Calculated properties

r2SCAN + spin-orbit coupling predicts that p-type conduction in chalcopyrite MgGeSb2 (remark: The undoped crystal's own electrons and holes change the coefficient by 10 μV/K or more up to 10¹⁸ per cm³ at 600 K and up to 10¹⁹ at 900 K, and the second set's often at heavier doping and lower temperature too. Those values hang on the gap, and on giving electrons and holes the same relaxation time. r2SCAN usually makes a gap too narrow. HSE06 gives these bands a gap of 0.87 eV) has a maximum power factor per unit relaxation time (PF/τ) at 300 K of 4.7 ×10¹⁰ W/(m K² s), a maximum power factor per unit relaxation time (PF/τ) at 600 K of 15 ×10¹⁰ W/(m K² s) and a maximum power factor per unit relaxation time (PF/τ) at 900 K of 28 ×10¹⁰ W/(m K² s).
r2SCAN + spin-orbit coupling predicts that ZnHfN2 (space group I41/amd) has an intrinsic thermopower at 900 K with a scattering rate proportional to the density of states of -666 uV/K.
HSE06 + spin-orbit coupling predicts that electrons in the conduction band of Tl2P2S6 (space group Immm) has a thermopower S with 1e+18 carriers/cm³ at 600 K of -689 uV/K, a thermopower S with 1e+19 carriers/cm³ at 600 K of -491 uV/K, a thermopower S with 1e+20 carriers/cm³ at 600 K of -295 uV/K and a thermopower S with 1e+21 carriers/cm³ at 600 K of -113 uV/K.
r²SCAN predicts that Cu3VTe3Se (space group R3m) has a NLO coefficient d_powder of 21.1 pm/V, a maximum second-order NLO coefficient d for co-polarized fundamental and SH waves of 30.7 pm/V and a Miller's delta of 0.033 pm/V.
r2SCAN+rVV10 and r2SCAN predicts that GaAl2Sb3 (space group Cc) has an elastic modulus c44 of 29.4 GPa, an elastic modulus c55 of 29.2 GPa, an elastic modulus c66 of 35.6 GPa, an elastic modulus c15 of 9.1 GPa, an elastic modulus c25 of -8.9 GPa and an elastic modulus c35 of -0.1 GPa.
HSE06 + spin-orbit coupling predicts that holes in ZnGeN2 (space group P21/c) has a maximum power factor per unit relaxation time (PF/τ) at 300 K of 11 ×10¹⁰ W/(m K² s), a maximum power factor per unit relaxation time (PF/τ) at 600 K of 29 ×10¹⁰ W/(m K² s) and a maximum power factor per unit relaxation time (PF/τ) at 900 K of 45 ×10¹⁰ W/(m K² s).
r²SCAN gives Na6CdO4 (space group P42/nmc) (at 300 K) a percentage ratio of third-order to harmonic forces under classical thermal sampling of 25, a Γ_4ph as a percentage of Γ_total for heat-carrying phonons of 6 and a tunnelling contribution as a percentage of thermal conductivity of 13.
HSE06 + spin-orbit coupling predicts that electrons in the conduction band of ScGaS3 (space group Pnma) has a maximum power factor per unit relaxation time (PF/τ) at 300 K of 14 ×10¹⁰ W/(m K² s), a maximum power factor per unit relaxation time (PF/τ) at 600 K of 34 ×10¹⁰ W/(m K² s) and a maximum power factor per unit relaxation time (PF/τ) at 900 K of 46 ×10¹⁰ W/(m K² s).